Relaxed structures from a DFT study of Cl on O's site in amorphous Ga-Zn oxide (Ga:Zn = 5:1)

They can include metastable forms and reference structures, such as a clean host or a free molecule. Learned potentials proposed many of the starting structures, and made any amorphous part.

A periodic cell (ClGa60O101Zn12, charge +1), relaxed in r2SCAN:
174
Lattice="12.7802 0 0 0 12.7802 0 0 0 12.7802" pbc="T T T"
O 9.947 12.501 0.057
O 0.735 2.688 0.215
O 0.837 9.817 0.212
Ga 9.22 10.733 0.211
O 3.182 1.622 0.41
Zn 8.179 7.294 0.546
Ga 5.066 8.598 0.462
O 5.858 12.768 0.54
O 10.801 4.373 0.66
Ga 1.326 11.432 0.691
Ga 11.79 2.785 0.841
O 6.953 4.127 0.808
Ga 4.085 0.101 0.907
O 2.675 4.853 0.869
O 9.314 9.037 0.94
O 8.493 1.576 1.142
O 4.629 7.002 1.189
Ga 5.767 5.507 1.275
Cl 12.116 7.293 1.283
O 2.133 7.678 1.39
Zn 2.296 3.109 1.488
O 8.26 11.633 1.761
O 11.263 1.379 1.94
Ga 9.698 0.246 1.962
Ga 7.655 2.97 2.005
Ga 3.179 6.171 2.036
Ga 6.797 0.074 2.115
O 5.344 9.523 2.068
O 7.113 6.557 2.18
Ga 10.242 8.198 2.216
O 1.181 12.456 2.187
Ga 11.245 5.346 2.338
O 9.675 6.436 2.357
O 12.341 3.829 2.496
O 10.93 11.597 2.481
O 3.926 12.262 2.618
O 6.343 1.832 2.703
O 4.622 5.04 2.725
Ga 12.306 0.035 2.855
Ga 1.665 8.344 2.999
O 8.778 3.956 3.087
Ga 4.231 10.506 3.137
Zn 6.205 8.061 3.185
O 2.142 2.417 3.381
Ga 8.264 5.752 3.476
O 2.541 9.887 3.486
Zn 7.889 10.645 3.502
Zn 2.464 0.369 3.595
O 2.214 6.592 3.563
O 9.137 0.938 3.67
O 6.552 12.018 3.759
Zn 9.915 2.645 3.938
Ga 0.221 2.931 3.949
O 7.827 8.83 3.921
O 10.509 8.908 3.883
O 0.324 8.796 4.117
O 11.64 5.997 4.167
Ga 10.8 10.768 4.152
O 12.588 1.186 4.267
Ga 5.703 1.902 4.432
Ga 5.11 5.283 4.494
O 5.052 7.226 4.535
O 4.698 3.381 4.709
O 12.372 11.487 4.678
O 6.916 5.104 4.821
Ga 2.86 3.275 4.949
Ga 11.892 7.703 4.887
O 4.889 10.187 4.895
O 4.541 0.579 5.021
Zn 1.252 10.395 5.021
O 9.243 11.202 4.973
O 11.218 3.402 5.085
O 1.103 4.162 5.071
O 8.947 6.6 5.098
Ga 8.605 0.281 5.327
Ga 2.153 6.327 5.327
Ga 8.997 8.476 5.331
O 1.88 12.43 5.391
O 7.223 1.89 5.488
Ga 5.612 11.852 5.47
Ga 12.252 5.015 5.666
Ga 4.436 8.534 5.671
Ga 0.03 0.162 5.878
O 3.48 5.144 5.872
O 2.68 8.014 5.992
O 0.478 6.671 6.06
Ga 7.95 5.654 6.297
O 10.753 8.249 6.274
O 7.247 12.175 6.359
Ga 3.236 0.36 6.498
O 9.903 1.024 6.46
O 2.84 2.222 6.458
O 12.741 1.842 6.807
Ga 11.035 2.668 6.829
O 8.109 9.167 6.865
Ga 7.158 2.856 7.008
O 0.765 9.86 6.953
O 4.529 11.937 7.109
O 8.519 4.139 7.152
Ga 1.329 8.158 7.319
O 11.694 4.483 7.363
O 5.064 8.453 7.369
O 11.867 12.166 7.358
Ga 7.962 10.931 7.461
O 5.656 3.895 7.571
Ga 3.836 4.395 7.578
O 7.159 6.603 7.675
Ga 1.421 2.175 7.854
O 2.083 0.418 8.049
Ga 11.037 8.032 8.08
Ga 6.835 8.479 8.128
Ga 10.386 0.259 8.197
Ga 12.502 10.701 8.226
O 2.274 3.816 8.332
O 12.764 7.475 8.466
O 7.65 2.105 8.591
O 10.405 2.242 8.556
O 6.567 10.438 8.622
O 9.197 11.617 8.64
Ga 6.213 5.36 8.7
O 4.411 5.777 8.755
O 2.458 7.865 8.816
Ga 5.091 11.539 8.807
O 10.225 6.596 8.875
Ga 4.249 7.646 8.861
O 11.047 9.673 8.887
Ga 11.575 5.332 9.004
Zn 8.881 3.599 9.173
O 0.426 2.501 9.635
Ga 2.048 12.243 9.598
O 8.35 8.686 9.713
O 3.47 11.005 9.663
O 5.829 8.002 9.755
O 0.635 11.081 9.791
O 5.44 0.169 9.915
O 11.215 0.352 9.958
Ga 6.725 1.444 9.962
Ga 1.506 3.934 10.042
O 7.417 5.022 10.005
O 0.39 5.366 9.975
Ga 1.221 7.039 9.986
Ga 9.557 10.268 9.992
Ga 11.435 2.276 10.128
Zn 8.7 6.761 10.099
O 10.643 4.207 10.224
O 2.473 0.878 10.711
O 5.765 2.688 10.928
Ga 6.871 9.182 10.914
O 7.968 0.64 11.058
O 2.936 3.706 11.086
Zn 4.002 2.037 11.15
O 0.483 8.111 11.224
Zn 12.614 9.862 11.231
O 2.562 6.651 11.329
O 5.64 10.52 11.415
Ga 3.839 10.611 11.417
O 8.224 10.577 11.426
O 10.833 10.59 11.424
O 8.534 3.328 11.572
Ga 6.728 4.1 11.65
Ga 11.363 12.438 11.632
Zn 6.738 12.068 11.673
Ga 9.838 4.652 11.922
O 9.063 6.292 11.93
O 10.933 2.007 11.951
Ga 3.462 5.222 11.997
O 5.298 5.241 12.149
Ga 1.505 1.262 12.204
Ga 9.062 1.582 12.155
O 3.587 8.99 12.173
O 0.303 12.603 12.342
Ga 1.886 8.207 12.457
O 6.706 8.237 12.493
O 3.043 11.689 12.703

A periodic cell (ClGa60O101Zn12, charge +1), relaxed in HSE06:
174
Lattice="12.7802 0 0 0 12.7802 0 0 0 12.7802" pbc="T T T"
O 9.952 12.489 0.065
O 0.727 2.671 0.219
O 0.84 9.819 0.206
Ga 9.211 10.738 0.219
O 3.176 1.61 0.406
Zn 8.18 7.314 0.535
Ga 5.058 8.588 0.472
O 10.816 4.382 0.65
O 5.846 12.751 0.55
Ga 1.321 11.433 0.678
Ga 11.785 2.787 0.839
O 6.918 4.107 0.813
Ga 4.074 0.09 0.907
O 2.681 4.847 0.877
O 9.32 9.046 0.953
O 8.509 1.587 1.142
O 4.61 6.986 1.165
Ga 5.759 5.505 1.274
Cl 12.106 7.297 1.286
O 2.11 7.665 1.397
Zn 2.286 3.1 1.48
O 8.259 11.645 1.767
O 11.264 1.375 1.926
Ga 9.693 0.255 1.966
Ga 7.639 2.958 1.999
Ga 3.173 6.168 2.037
Ga 6.777 0.049 2.126
O 5.323 9.499 2.081
O 7.111 6.556 2.168
Ga 10.241 8.196 2.227
O 1.164 12.441 2.179
Ga 11.253 5.354 2.332
O 9.679 6.435 2.364
O 12.32 3.823 2.501
O 10.924 11.61 2.496
O 3.903 12.247 2.611
O 6.354 1.806 2.716
O 4.622 5.055 2.726
Ga 12.298 0.043 2.843
Ga 1.673 8.341 3.009
O 8.749 3.955 3.081
Zn 6.216 8.059 3.198
Ga 4.234 10.505 3.153
O 2.132 2.414 3.378
Ga 8.258 5.752 3.467
O 2.547 9.876 3.498
Zn 7.904 10.651 3.519
Zn 2.443 0.363 3.586
O 2.236 6.601 3.576
O 9.134 0.946 3.678
O 6.51 11.968 3.741
Ga 0.212 2.925 3.947
O 7.838 8.831 3.93
O 10.515 8.911 3.887
Zn 9.885 2.668 3.954
O 0.326 8.781 4.12
O 11.64 5.991 4.167
Ga 10.81 10.767 4.153
O 12.587 1.179 4.261
Ga 5.701 1.904 4.439
Ga 5.103 5.284 4.492
O 5.056 7.225 4.545
O 4.686 3.38 4.688
O 12.373 11.481 4.689
O 6.906 5.114 4.817
Ga 2.853 3.265 4.942
Ga 11.903 7.689 4.893
O 4.873 10.184 4.913
O 4.55 0.575 5.022
Zn 1.248 10.393 5.018
O 9.256 11.212 4.968
O 11.217 3.393 5.091
O 1.098 4.152 5.062
O 8.935 6.593 5.092
Ga 8.625 0.28 5.335
Ga 2.148 6.323 5.335
Ga 9.005 8.463 5.334
O 1.88 12.434 5.391
O 7.211 1.888 5.502
Ga 5.611 11.849 5.474
Ga 12.254 5.008 5.662
Ga 4.437 8.528 5.675
Ga 0.035 0.159 5.873
O 3.473 5.136 5.871
O 2.687 7.996 6.011
O 0.476 6.656 6.058
Ga 7.937 5.655 6.289
O 10.757 8.228 6.272
O 7.259 12.161 6.336
O 2.839 2.215 6.446
Ga 3.239 0.358 6.492
O 9.906 1.024 6.472
O 12.753 1.838 6.802
Ga 11.053 2.66 6.834
O 8.12 9.166 6.865
Ga 7.154 2.858 7.015
O 0.784 9.874 6.959
O 4.539 11.954 7.115
O 8.5 4.147 7.151
Ga 1.361 8.186 7.337
O 11.691 4.481 7.358
O 5.073 8.444 7.365
O 11.877 12.175 7.362
Ga 7.967 10.93 7.455
O 5.656 3.9 7.569
Ga 3.843 4.403 7.575
O 7.164 6.605 7.673
Ga 1.432 2.169 7.848
O 2.095 0.421 8.049
Ga 11.064 8.036 8.075
Ga 6.84 8.484 8.122
Ga 10.393 0.255 8.2
Ga 12.508 10.707 8.224
O 2.301 3.793 8.335
O 0.015 7.511 8.46
O 7.64 2.118 8.599
O 10.411 2.241 8.554
O 6.566 10.438 8.598
O 9.201 11.613 8.634
Ga 6.223 5.36 8.694
O 4.424 5.781 8.745
O 2.48 7.878 8.835
Ga 5.096 11.541 8.808
O 10.26 6.607 8.884
Ga 4.265 7.644 8.856
O 11.05 9.678 8.869
Ga 11.575 5.315 9.003
Zn 8.879 3.604 9.165
O 0.419 2.517 9.623
Ga 2.054 12.249 9.595
O 5.841 8.01 9.747
O 8.355 8.698 9.721
O 3.475 11.019 9.668
O 0.644 11.087 9.781
O 5.465 0.161 9.912
O 0.404 5.375 9.938
O 11.21 0.357 9.962
Ga 6.725 1.45 9.97
Ga 1.508 3.938 10.025
O 7.415 5.02 10.003
Ga 1.226 7.05 9.988
Ga 9.56 10.268 9.989
Ga 11.435 2.273 10.126
Zn 8.722 6.772 10.096
O 10.64 4.206 10.225
O 2.463 0.889 10.706
O 5.76 2.689 10.929
Ga 6.871 9.186 10.915
O 7.965 0.657 11.072
O 2.918 3.725 11.093
Zn 3.986 2.065 11.165
O 0.485 8.109 11.229
Zn 12.619 9.863 11.224
O 2.555 6.655 11.34
O 5.638 10.522 11.384
Ga 3.841 10.608 11.416
O 8.225 10.58 11.433
O 10.835 10.593 11.405
O 8.53 3.345 11.59
Ga 6.72 4.1 11.649
Ga 11.354 12.434 11.631
Zn 6.732 12.073 11.669
O 10.924 2.013 11.945
Ga 9.839 4.658 11.922
O 9.068 6.297 11.927
Ga 3.457 5.233 12.006
O 5.293 5.237 12.147
Ga 1.5 1.255 12.201
Ga 9.061 1.599 12.159
O 3.583 9.001 12.192
O 0.298 12.601 12.333
Ga 1.882 8.206 12.465
O 6.696 8.252 12.495
O 3.036 11.692 12.689

A periodic cell (Ga60O102Zn12), relaxed in r2SCAN:
174
Lattice="12.7802 0 0 0 12.7802 0 0 0 12.7802" pbc="T T T"
O 9.96 12.532 0.115
O 0.76 2.645 0.286
O 0.784 9.756 0.296
Ga 9.284 10.729 0.262
O 3.205 1.585 0.458
Ga 5.074 8.601 0.491
O 11.001 4.536 0.618
O 5.843 12.749 0.589
Zn 8.288 7.351 0.65
Ga 1.316 11.353 0.8
Ga 11.823 2.88 0.895
O 6.882 4.114 0.87
O 2.752 4.819 0.883
Ga 4.071 0.047 0.976
O 9.509 9.042 0.988
O 8.442 1.569 1.188
Ga 5.765 5.54 1.326
O 4.627 7.027 1.266
O 2.051 7.538 1.326
Zn 2.328 3.1 1.531
O 8.264 11.622 1.793
Ga 9.679 0.273 2.01
O 11.222 1.49 2.026
O 12.203 7.361 2.021
Ga 6.796 0.081 2.149
Ga 7.608 2.974 2.062
Ga 3.151 6.172 2.074
O 5.283 9.535 2.095
O 7.143 6.579 2.217
Ga 10.556 8.185 2.199
O 1.163 12.507 2.201
Ga 11.503 5.583 2.349
O 9.766 6.47 2.307
O 12.406 3.918 2.535
O 10.929 11.645 2.521
O 6.299 1.832 2.745
O 3.869 12.186 2.669
O 4.609 5.06 2.776
Ga 1.159 8.149 2.789
Ga 12.292 0.085 2.877
O 8.761 3.961 3.097
Ga 3.981 10.367 3.09
Zn 6.152 8.055 3.202
O 2.265 9.777 3.222
O 2.157 2.415 3.41
Ga 8.358 5.782 3.449
O 2.034 6.509 3.521
Zn 7.879 10.651 3.518
Zn 2.453 0.373 3.644
O 9.122 0.965 3.707
O 6.595 12.078 3.819
Zn 9.973 2.671 3.869
O 10.429 8.931 3.925
Ga 0.208 2.942 3.981
O 7.653 8.898 4.071
Ga 10.778 10.777 4.189
O 12.629 1.181 4.304
O 11.575 5.971 4.324
O 0.272 8.733 4.285
Ga 5.675 1.895 4.479
Ga 5.109 5.284 4.538
O 4.995 7.229 4.562
O 12.359 11.472 4.712
O 4.684 3.383 4.772
O 6.914 5.112 4.834
O 4.69 10.21 4.864
O 4.5 0.57 5.034
Ga 2.843 3.277 4.988
Ga 11.781 7.685 4.979
Zn 1.234 10.319 4.962
O 9.221 11.222 5.001
O 11.226 3.367 5.111
O 1.091 4.107 5.142
O 8.924 6.639 5.093
Ga 2.168 6.412 5.291
Ga 8.941 8.519 5.348
Ga 8.555 0.288 5.35
Ga 5.56 11.822 5.434
O 1.871 12.367 5.425
O 7.189 1.884 5.541
Ga 12.287 4.995 5.747
Ga 4.417 8.553 5.699
Ga 0.031 0.118 5.914
O 3.457 5.18 5.886
O 2.659 8.072 5.993
O 0.528 6.633 6.148
Ga 7.929 5.679 6.292
O 10.678 8.261 6.354
O 7.192 12.155 6.38
Ga 3.213 0.327 6.527
O 9.866 1.003 6.505
O 2.801 2.183 6.471
Ga 11.018 2.631 6.841
O 12.719 1.793 6.854
O 8.098 9.186 6.932
Ga 7.14 2.879 7.042
O 0.718 9.826 6.997
O 4.515 11.914 7.126
O 8.494 4.169 7.173
Ga 1.268 8.114 7.319
O 11.682 4.452 7.412
O 5.048 8.484 7.4
O 11.849 12.142 7.406
Ga 7.931 10.953 7.506
O 5.633 3.915 7.598
Ga 3.816 4.447 7.596
O 7.14 6.621 7.691
Ga 1.41 2.164 7.872
O 2.083 0.407 8.098
Ga 10.979 8.035 8.149
Ga 10.378 0.255 8.238
Ga 6.817 8.496 8.173
O 2.274 3.81 8.347
Ga 12.494 10.679 8.275
O 12.698 7.422 8.509
O 7.631 2.153 8.641
O 10.396 2.235 8.585
Ga 6.212 5.37 8.723
O 6.554 10.453 8.687
O 9.176 11.626 8.691
O 4.41 5.803 8.781
O 2.422 7.836 8.804
Ga 5.08 11.558 8.831
O 10.181 6.579 8.917
Ga 4.222 7.667 8.889
Ga 11.577 5.35 9.027
O 11.03 9.668 8.964
Zn 8.897 3.641 9.168
O 0.422 2.495 9.656
O 3.473 11.013 9.712
Ga 2.034 12.24 9.65
O 5.802 8.025 9.797
O 8.333 8.694 9.772
O 0.625 11.072 9.842
O 5.45 0.176 9.952
O 11.203 0.369 10.013
Ga 6.722 1.467 10.015
O 7.414 5.022 10.03
O 0.387 5.34 10.015
Ga 1.204 7.016 9.994
Ga 9.539 10.282 10.046
Ga 1.516 3.914 10.066
Ga 11.427 2.295 10.164
O 10.627 4.214 10.24
Zn 8.674 6.761 10.154
O 2.459 0.861 10.778
O 5.768 2.697 11.004
Ga 6.87 9.181 10.979
O 7.97 0.671 11.114
O 2.961 3.703 11.097
Zn 4 2.026 11.237
O 0.474 8.105 11.227
O 2.579 6.633 11.299
Zn 12.599 9.858 11.297
O 5.639 10.516 11.497
Ga 3.836 10.6 11.463
O 8.232 10.585 11.499
O 10.826 10.612 11.478
O 8.55 3.384 11.691
Ga 6.735 4.125 11.705
Zn 6.753 12.071 11.725
Ga 11.37 12.456 11.684
O 10.938 2.051 12.007
Ga 9.887 4.697 11.97
Ga 3.487 5.223 12.006
O 9.061 6.315 11.975
Ga 9.066 1.62 12.212
O 5.324 5.307 12.167
O 3.579 8.967 12.196
Ga 1.511 1.194 12.301
Ga 1.874 8.16 12.449
O 0.302 12.545 12.407
O 6.748 8.25 12.572
O 3.015 11.645 12.765

A periodic cell (ClGa60O101Zn12, charge -1), relaxed in r2SCAN:
174
Lattice="12.7802 0 0 0 12.7802 0 0 0 12.7802" pbc="T T T"
O 9.861 12.475 0.097
Ga 9.352 10.665 0.164
O 3.088 11.653 0.208
O 0.666 2.414 0.296
Cl 12.289 5.961 0.358
O 3.179 1.651 0.483
O 5.929 0.036 0.626
Zn 8.329 7.364 0.623
Ga 5.122 8.703 0.554
O 10.349 3.961 0.839
O 7.029 4.255 0.765
Ga 11.725 2.672 0.888
O 2.754 4.794 0.851
O 0.822 9.787 0.878
Ga 4.173 0.229 0.997
O 9.397 9.053 1.039
O 8.483 1.601 1.205
Ga 5.807 5.666 1.225
O 4.516 7.097 1.199
Zn 2.119 3.127 1.497
O 1.859 7.448 1.533
Ga 1.963 10.969 1.634
O 11.287 1.202 1.879
O 8.27 11.672 1.874
Ga 9.699 0.219 2.04
Ga 7.707 3.092 1.97
Ga 3.135 6.103 2.096
Ga 10.7 8.228 2.06
Ga 0.322 8.369 2.068
O 5.437 9.629 2.142
O 1.267 12.651 2.068
Ga 6.865 0.171 2.218
O 7.165 6.688 2.187
Ga 11.161 5.199 2.26
O 9.81 6.519 2.278
O 12.233 3.702 2.526
O 10.961 11.541 2.551
O 4.792 5.111 2.658
O 3.975 12.536 2.738
O 6.401 1.94 2.753
Ga 12.367 12.747 2.779
O 8.682 4.075 3.192
Zn 6.187 8.101 3.225
O 2.647 10.272 3.207
Ga 4.486 10.784 3.241
O 2.014 2.516 3.403
Zn 7.884 10.592 3.442
Ga 8.311 5.908 3.486
Zn 2.44 0.589 3.651
O 9.044 0.903 3.747
O 2.308 5.555 3.653
O 6.372 11.88 3.715
O 10.526 8.851 3.932
O 0.537 8.461 3.958
Ga 12.708 2.833 4.065
O 7.709 8.881 4.123
O 11.632 5.944 4.179
Ga 10.965 10.662 4.181
O 12.458 1.04 4.297
O 4.867 7.337 4.445
Ga 5.71 2.17 4.451
Zn 9.204 2.747 4.508
Ga 5.046 5.398 4.471
O 12.618 11.296 4.632
O 4.575 3.557 4.673
Ga 2.677 3.651 4.807
Ga 11.885 7.678 4.84
Zn 1.401 10.04 4.834
O 6.851 5.327 4.858
O 9.383 11.051 5.01
Ga 2.155 6.596 5.098
O 8.986 6.642 5.134
O 4.803 10.329 5.051
O 4.722 0.796 5.181
O 10.968 3.34 5.168
Ga 8.857 0.038 5.348
O 0.824 3.924 5.273
O 7.309 2.235 5.428
Ga 9.05 8.545 5.367
O 1.988 12.692 5.463
Ga 5.641 11.985 5.567
Ga 12.209 5.046 5.725
Ga 4.436 8.622 5.684
O 2.609 8.262 5.812
Ga 0.126 0.068 5.874
O 3.4 5.363 5.944
O 0.534 6.704 6.06
Ga 7.926 5.723 6.324
O 10.799 8.221 6.304
O 7.349 12.198 6.324
O 9.891 0.965 6.54
O 2.908 2.547 6.482
Ga 3.326 0.653 6.556
O 12.718 1.763 6.871
Ga 11.064 2.663 6.903
O 0.735 9.808 6.906
O 8.138 9.186 6.953
Ga 7.112 2.919 7.085
O 8.463 4.21 7.228
O 4.58 12.143 7.207
Ga 1.286 8.116 7.295
O 11.867 12.079 7.29
O 11.675 4.516 7.433
O 5.045 8.415 7.369
Ga 3.723 4.366 7.491
Ga 7.932 10.948 7.533
O 5.581 3.902 7.574
O 7.137 6.63 7.737
Ga 1.397 2.344 7.814
Ga 11.002 8.033 8.113
Ga 10.424 0.198 8.212
O 2.253 0.678 8.171
Ga 6.815 8.494 8.18
Ga 12.521 10.642 8.224
O 2.129 4.003 8.345
O 12.739 7.552 8.538
O 10.348 2.264 8.589
O 6.501 10.465 8.626
O 7.536 2.108 8.651
Ga 6.151 5.343 8.69
O 9.173 11.619 8.702
O 4.369 5.757 8.78
O 2.434 7.851 8.769
O 10.208 6.602 8.937
Ga 4.222 7.604 8.865
O 11 9.689 8.87
Ga 5.043 11.583 8.88
Ga 11.551 5.334 9.099
Zn 8.838 3.556 9.267
O 0.375 2.611 9.614
Ga 2.027 12.347 9.621
O 0.678 11.116 9.726
O 5.761 8.066 9.792
O 8.305 8.664 9.756
O 3.456 11.052 9.779
O 11.252 0.324 9.908
O 7.356 5.024 10.01
Ga 9.572 10.24 10.031
O 5.454 0.1 10.088
Ga 6.646 1.463 10.072
Ga 11.432 2.262 10.129
Ga 1.437 4.038 10.074
O 0.351 5.513 10.079
Zn 8.649 6.724 10.128
Ga 1.156 7.227 10.051
O 10.658 4.191 10.319
O 2.385 0.753 10.963
O 5.66 2.687 11.037
O 2.916 3.759 11.034
Ga 6.851 9.149 10.995
O 7.932 0.633 11.102
Zn 3.829 2.058 11.312
O 2.576 6.662 11.326
O 0.763 8.498 11.325
O 8.492 3.291 11.493
O 8.209 10.541 11.46
O 10.826 10.572 11.477
Ga 3.802 10.676 11.547
Ga 6.69 4.122 11.648
Zn 0.096 10.282 11.604
O 5.61 10.455 11.63
Ga 11.275 12.531 11.659
Zn 6.738 12.033 11.755
O 10.901 1.869 11.922
Ga 9.809 4.617 12.001
Ga 3.483 5.209 11.993
O 9.037 6.257 11.957
O 5.311 5.332 12.135
Ga 9.006 1.583 12.204
O 0.185 12.255 12.287
O 3.544 9.073 12.385
Ga 1.454 0.804 12.585
Ga 2.048 8.003 12.573
O 6.729 8.185 12.567

A periodic cell (ClGa60O101Zn12, charge -1), relaxed in HSE06:
174
Lattice="12.7802 0 0 0 12.7802 0 0 0 12.7802" pbc="T T T"
Ga 9.425 10.617 0.092
O 9.864 12.43 0.108
O 3.08 11.642 0.2
O 0.651 2.406 0.298
Cl 12.296 6.004 0.377
O 3.161 1.638 0.475
O 5.905 0.029 0.633
Zn 8.328 7.373 0.618
Ga 5.119 8.679 0.57
O 10.384 3.983 0.82
O 7.005 4.229 0.765
Ga 11.717 2.668 0.901
O 2.754 4.793 0.863
O 0.84 9.775 0.879
Ga 4.148 0.217 0.99
O 9.421 9.052 1.026
O 8.51 1.622 1.192
Ga 5.803 5.649 1.228
O 4.513 7.077 1.198
Zn 2.116 3.12 1.488
O 1.865 7.453 1.539
Ga 1.956 10.974 1.635
O 11.272 1.192 1.868
O 8.237 11.721 1.931
Ga 9.674 0.217 2.038
Ga 7.687 3.069 1.969
Ga 3.132 6.102 2.102
Ga 10.7 8.227 2.079
Ga 0.335 8.375 2.084
O 1.242 12.638 2.079
Ga 6.808 0.136 2.241
O 7.165 6.677 2.178
O 5.408 9.606 2.154
Ga 11.187 5.219 2.253
O 9.816 6.516 2.286
O 12.223 3.7 2.531
O 10.945 11.547 2.564
O 4.792 5.104 2.657
O 3.957 12.526 2.727
O 6.406 1.909 2.77
Ga 12.344 12.753 2.788
O 8.657 4.065 3.179
Zn 6.197 8.097 3.236
O 2.633 10.287 3.212
Ga 4.475 10.775 3.253
O 2.006 2.521 3.411
Ga 8.31 5.894 3.473
Zn 7.888 10.616 3.487
Zn 2.421 0.577 3.645
O 2.331 5.563 3.667
O 6.312 11.845 3.727
O 9.068 0.928 3.763
O 10.521 8.862 3.948
O 0.529 8.486 3.972
Ga 12.757 2.841 4.051
O 7.722 8.883 4.119
O 11.643 5.951 4.175
Ga 10.944 10.675 4.188
O 12.462 1.06 4.293
Ga 5.712 2.155 4.468
Zn 9.245 2.761 4.482
Ga 5.048 5.386 4.461
O 4.884 7.321 4.46
O 12.587 11.319 4.641
O 4.58 3.546 4.663
Ga 2.69 3.635 4.83
Ga 11.896 7.678 4.846
Zn 1.377 10.071 4.833
O 6.848 5.319 4.852
O 9.373 11.085 5.018
Ga 2.152 6.561 5.13
O 8.973 6.627 5.123
O 4.773 10.313 5.065
O 4.714 0.784 5.186
O 10.98 3.361 5.187
O 0.833 3.938 5.271
Ga 8.848 0.073 5.357
O 7.3 2.224 5.446
Ga 9.051 8.519 5.362
O 1.974 12.69 5.464
Ga 5.617 11.969 5.58
Ga 12.197 5.036 5.718
Ga 4.432 8.603 5.688
O 2.621 8.216 5.836
Ga 0.117 0.085 5.87
O 3.397 5.328 5.954
O 0.527 6.701 6.066
Ga 7.912 5.718 6.314
O 10.796 8.189 6.303
O 7.337 12.195 6.307
O 2.903 2.529 6.479
Ga 3.316 0.641 6.553
O 9.893 0.974 6.553
O 12.724 1.772 6.874
Ga 11.075 2.671 6.912
O 8.141 9.182 6.939
O 0.748 9.81 6.897
Ga 7.111 2.918 7.093
O 8.443 4.22 7.235
O 4.567 12.137 7.211
Ga 1.305 8.123 7.297
O 11.876 12.091 7.293
O 11.681 4.523 7.437
O 5.056 8.405 7.365
Ga 3.736 4.372 7.511
Ga 7.933 10.944 7.502
O 5.583 3.901 7.586
O 7.139 6.631 7.728
Ga 1.407 2.333 7.816
Ga 11.027 8.027 8.108
Ga 10.427 0.196 8.209
O 2.25 0.671 8.168
Ga 6.821 8.497 8.172
Ga 12.527 10.645 8.205
O 2.161 3.969 8.362
O 12.765 7.585 8.543
O 10.351 2.277 8.591
O 6.503 10.467 8.593
O 7.531 2.117 8.66
Ga 6.164 5.348 8.685
O 9.173 11.613 8.674
O 4.384 5.764 8.774
O 2.451 7.855 8.777
O 11.002 9.693 8.837
Ga 4.236 7.608 8.857
Ga 5.05 11.581 8.88
O 10.24 6.609 8.952
Ga 11.559 5.325 9.105
Zn 8.834 3.557 9.266
O 0.37 2.621 9.616
Ga 2.039 12.343 9.616
O 8.305 8.667 9.742
O 0.687 11.119 9.702
O 5.769 8.076 9.783
O 3.464 11.06 9.788
O 11.237 0.329 9.906
O 7.351 5.032 10.015
Ga 9.567 10.236 9.989
O 5.459 0.107 10.067
Ga 6.645 1.463 10.075
Ga 11.429 2.263 10.126
Ga 1.438 4.04 10.071
O 0.367 5.523 10.059
Zn 8.666 6.733 10.126
Ga 1.171 7.239 10.056
O 10.671 4.191 10.33
O 2.38 0.758 10.951
O 5.661 2.688 11.035
Ga 6.851 9.154 10.989
O 7.929 0.646 11.115
O 2.901 3.776 11.053
Zn 3.819 2.077 11.312
O 2.566 6.671 11.348
O 0.777 8.51 11.324
O 8.224 10.531 11.441
O 10.832 10.568 11.434
O 8.492 3.309 11.489
Ga 3.818 10.671 11.549
Ga 6.681 4.123 11.645
Zn 0.101 10.293 11.564
O 5.623 10.475 11.584
Ga 11.263 12.549 11.662
Zn 6.756 12.034 11.773
O 10.887 1.853 11.915
Ga 9.811 4.625 11.996
Ga 3.475 5.223 12.009
O 9.047 6.265 11.956
O 5.304 5.327 12.142
Ga 8.998 1.611 12.2
O 0.178 12.262 12.266
O 3.564 9.072 12.386
Ga 1.44 0.813 12.558
Ga 2.048 8.025 12.586
O 6.725 8.206 12.566
